Calculated properties

Task: estimate the r²SCAN ΔSCF on r²SCAN+rVV10 geometries result for a surface Ni atom (bonded to 4 Si, and to N of the adsorbate; 0.4 Å above the adsorbate-free surface's top heavy atom) beside intact adsorbed HfCp(NMe2)3 on clean (010)-oriented NiSi surface (Pnma convention, b shorter than a and c) (coverage 0.44 × 10¹⁴ cm⁻²) (remark: its lab check passed, but had no case like this; the thin slab distorts; the surface is metastable, as it has a lower form; its calibration, in a metal, may not carry over).
Answer: BE(Ni 2p3/2) relative to the Fermi edge with single-line experimental calibration 853.06 eV